First-principles data

Formula  Space group  System  Theory  Remark  Result
CaMgCu  P4/nmm, tetragonal  -  DFT-r2SCAN  -  near-Fermi-level density of states (DOS, window half-width ≈ 0.4 eV) 0.539 states/eV per atom
YSc₂N₃  Cmcm, orthorhombic  (100) surface plane, 5.7 Å film  r2SCAN+D3(BJ)  -  EA 2.05 eV
Al₄Si₂SeS  I4̄, tetragonal  -  DFT (LDA)  -  electron band mass 0.38 m0
Y₂Pt₃Pd₃  Pmmm, orthorhombic  Ag atom occupying a Pt lattice site (site 3 of 3), 1 in 12  r2SCAN+SOC  -  near-Fermi-level density of states (DOS, window half-width ≈ 0.4 eV) 0.564 states/eV per atom
Pb₃CdSeTe₃  Pmmm, orthorhombic  Al atom occupying a Cd lattice site, 1 in 4  DFT-PBEsol  -  calculated HOMO-LUMO energy gap ΔE_HL 0.000 eV
W₂Si  P3̄1m, trigonal  -  mBEEF  -  R(589 nm) 51.84 %; real part of the complex refractive index at 589 nm 4.692; imaginary part of the refractive index at 589 nm 2.563; real part of the complex refractive index at 193 nm 1.564; imaginary part of the refractive index at 193 nm 2.763
Ti₄Ir₃  -  (101̄0)-oriented film, about 13 Å thick, with Nb for the outermost Ti  HISS  -  near-Fermi-level density of states (DOS, window half-width ≈ 0.2 eV) 0.442 states/eV per atom
BaCaGe  Pnma, orthorhombic  Bi atom occupying a Ca lattice site, 1 in 8  r2SCAN+SOC  -  energy of substitution 0.75 eV
CuGePS  R3m, rhombohedral  -  SevenNet-l3i5 (machine-learned potential)  without LO-TO splitting  highest Γ-point phonon frequency 351 1/cm
BaPdBiSb  P2₁/m, monoclinic  neutral vacancy on the Pd sublattice, 32-atom cell, from the pure elements  DFT-PBEsol  -  formation energy 1.02 eV
Al₂WO₆  P4₂/mnm, tetragonal  vanadium atom occupying a W lattice site, 1 in 4  DFT-r2SCAN  -  lattice parameter a 4.472 Å; unit cell dimension c 8.566 Å; avg. dopant–NN distance (6 neighbors) 1.878 Å; atomic volume change ΔΩ/Ω_0 -1.054 %
majindeite (Mg₂Mo₃O₈)  -  Zn atom occupying a Mo lattice site, 1 in 6  DFT (LDA)  doubtful: it includes the strain energy of another functional's geometry  energy of substitution 2.21 eV
Ta₂Pt₂AlIn  P4̄m2, tetragonal  -  DD-r2SCANH  -  calculated band gap 1.22 eV
NiAu  -  (001)-oriented film, about 14 Å thick, with Cu for the outermost Au  optB86b-vdW  -  magnetization M 0.19 Bohr magnetons per atom
Y2Rh5P2  P4/mmm  neutral H interstitial, 36-atom cell  DFT (LDA)  -  near-Fermi-level density of states (DOS, window half-width ≈ 0.4 eV) 0.444 states/eV per atom
SrMgAg  Pnma, orthorhombic  -  DFT-PBEsol  -  near-Fermi-level density of states (DOS, window half-width ≈ 0.4 eV) 0.573 states/eV per atom
Y3Pt2Ni  P4/mmm  (101) surface, 13.0 Å film  SG4  doubtful: it includes the strain energy of another functional's geometry  surface formation energy 1.56 J/m^2
AgCuIn₂Bi₂  F222, orthorhombic  (110) surface plane, 4.8 Å film  DFT-HSE06  doubtful  work function Φ 4.04 eV
TlCu3S2  C2/m  (110) surface, 10.9 Å film  DFT-HSE06  -  EA 3.63 eV
ZrRhSn  P6̄2c, hexagonal  Pb atom occupying a Sn lattice site, 1 in 12  HSE12s  -  near-Fermi-level density of states (DOS, window half-width ≈ 0.4 eV) 0.284 states/eV per atom
La₂InGe₂  P4/mbm, tetragonal  Zr atom occupying a La lattice site, 12.5% Zr  DFT-r2SCAN  -  lattice parameter a 7.691 Å; unit cell dimension c 4.335 Å; avg. dopant–NN distance (15 neighbors) 3.446 Å; atomic volume change ΔΩ/Ω_0 -3.241 %
SrOsO3  C2/m  (001) surface, 8.2 Å film  DFT-PBEsol  -  VBM depth below vacuum 4.11 eV
WRu₃  I4/mmm, tetragonal  (100) surface plane, 9.5 Å film  HSE12  -  near-Fermi-level density of states (DOS, window half-width ≈ 0.2 eV) 0.589 states/eV per atom
TiPt₂Al₄  R3̄m, rhombohedral  (0001) surface plane, 13.8 Å film  DFT-r2SCAN  -  average nearest-neighbor distance 2.547 Å; film thickness t from the outermost nuclear positions 12.15 Å; closest atom–atom distance 2.492 Å
CuAl2AsSe2  I-4m2  -  rev-vdW-DF2  -  electron band mass 0.14 m0
YInI₆  -  neutral vacancy on the Y sublattice in a sheet, 32-atom cell  DFT-PBEsol  -  M_tot per cell 3 μB; maximum local spin moment 0.360 μB
Zr₄C₃P  R3̄m, rhombohedral  -  DFT-r2SCAN  -  lattice parameter a 3.408 Å; unit cell dimension c 34.27 Å; mass density 6.240 g/cm3; average nearest-neighbor distance 2.372 Å; closest atom–atom distance 2.311 Å
LaRhCoAs₂  P4/nmm, tetragonal  Ga atom occupying an As lattice site (5-fold site), 25% Ga  DFT-PBEsol  -  near-Fermi-level density of states (DOS, window half-width ≈ 0.4 eV) 0.544 states/eV per atom
In2Ga4Te5Se  -  Sb substituting for Te (site 3 of 5) in a sheet, 1 in 15  DFT (LDA)  doubtful  M_tot per cell 0.475 μB; maximum local spin moment 0.171 μB
PtNiCuAl₃  P3m1, trigonal  neutral vacancy on the Pt sublattice, 36-atom cell  DFT-r2SCAN  -  average displacement of first-nearest-neighbor atoms away from the defect site -0.105 Å; maximum atomic displacement in the host lattice 0.136 Å
YAlSi2  P-3m1  neutral Y vacancy, 32-atom cell  DFT-PBEsol  doubtful  near-Fermi-level density of states (DOS, window half-width ≈ 0.4 eV) 0.264 states/eV per atom
PtPd₂Te₆  -  (112̄0)-oriented film, about 10 Å thick ({10-10} on the underlying hexagonal axes), with S for the outermost Te  vdW-DF3-opt2  -  work function Φ 5.70 eV